Q: What does HSE06 give for PdVF6 (P-1)?
A: The theoretical minimum direct band gap is 3.26 eV.

Task: estimate the r²SCAN result for NaY2OsO6 (P2_1/c).
Answer: theoretical minimum direct band gap 1.56 eV and theoretical energy gap including spin-orbit interaction 1.32 eV